Calculated properties

Within harmonic transition-state theory on rev-vdW-DF2, the surface reaction NH_ads + O_ads → OH_ads + N_ads on Ru(10-15) (remark: this method missed its lab check on barriers) is found to have a log10(kf/s⁻¹) at 200 °C, per site at unit coverages of 6.2, a log10(kf/s⁻¹) at 300 °C, per site at unit coverages of 7.4, a log10(kf/s⁻¹) at 400 °C, per site at unit coverages of 8.2 and a log10 of the reverse reaction rate per site in s⁻¹ at unit coverages and 300 °C of 8.3.

the reaction Mo(C2H4)Cp2Cl* → MoCp2Cl* + C2H4* on Mo(110) was studied in harmonic transition-state theory on RPBE//rev-vdW-DF2, where its log10 of the forward rate constant in s⁻¹ at 200 °C equals 8.3, its log10 of the forward rate constant in s⁻¹ at 300 °C equals 9.1, its log10 of the forward rate constant in s⁻¹ at 400 °C equals 9.7 and its log10 of the reverse reaction rate per site in s⁻¹ at unit coverages and 300 °C equals 7.3.